{"formula": "low-density amorphous InGaZnO4 (4.75 g/cm³)", "case": "nearest metal to an H on metal at an O vacancy holding one H (charge -1; with two electrons trapped on metals)", "xc": "r2SCAN ΔSCF", "remark": "not checked against measurements; a learned potential made the glass; without the cell's charged background, about 0.2 eV higher per unit of positive charge; some sites may ionize in a larger cell; some sites aren't minima in HSE06; most sites are probably less stable than at charge +1", "mean In 3d core-level binding-energy shift over 4 In sites (relative to the In mean in the defect-free film) [eV]": 0.08, "In 3d CLS (min. of 4 In sites, site BE minus average In BE in the defect-free film) [eV]": -0.39, "shift in In 3d core-electron binding energy (ΔCEBE) from the In average of the film without defects, maximum of 4 indium sites [eV]": 0.35}